tetragonal Nb8Co in I4/mmm, no. 139; MACE-MPA-0 (machine-learned potential); formation energy: -0.02 eV atom⁻¹
rhombohedral Mg3Hg4Se7 in R3m, no. 160; HLE16; harmonic average of the effective mass of holes over crystal directions: 0.299 mₑ
orthorhombic Zn2AlNS2 in Cmc21, no. 36; HSE06; conduction-band effective mass: 0.23 mₑ
triclinic Cu3AgNb4O12 in P1, no. 1, at 2.5 gigapascals; rMS-RPBEl; conduction-band effective mass: 0.96 mₑ
rhombohedral Mg3HgS2Se2 in R3m, no. 160; r2SCAN; calculated density: 4.079 g cm⁻³; mean nearest-neighbour distance: 2.512 angstrom; lattice constant a: 4.152 angstrom; unit cell dimension c: 40.53 angstrom; avg. NN distance at the Mg site (4 neighbors): 2.533 angstrom
monoclinic SnIrSSe3 in Pm, no. 6; r2SCAN+rVV10; calculated band-gap energy: 0.00 eV
trigonal ScPbIO6 in P312, no. 149; r2SCAN; harmonic average of the effective mass of holes over crystal directions: 0.684 mₑ; G_VRH: 38.92 GPa; Young's modulus (Voigt–Reuss–Hill average): 102.8 GPa; C11: 197.0 GPa; C12: 110.5 GPa
tetragonal distrontium silicate (Sr2SiO4) in I4/mmm, no. 139; r2SCAN; K_0: 141 GPa
Ti6TaAl5 in Cmmm; optPBE-vdW; average volume per atom: 16.5 Å3/atom
orthorhombic TaNiB in Cmcm, no. 63, at 4 gigapascals; HSE06; electronic density of states near the Fermi level (within about 0.2 eV): 0.233 states/eV per atom
rhombohedral Ir3RuSe8 in R-3, no. 148; SevenNet-0 (machine-learned potential); K_0: 128 GPa
tetragonal PtTiGeSi in P4mm, no. 99; PBEsol+DMFT; calculated band-gap energy: 0.00 eV